With LDA, we obtain for GaInSb2 (P3m1) (+2% biaxial strain in the (0001) plane, other dimensions held) a density of states N(E) averaged over approximately EF ± 0.2 eV of 0.039 states/eV per atom and a mean in-plane stress (negative in compression) of 2.174 GPa.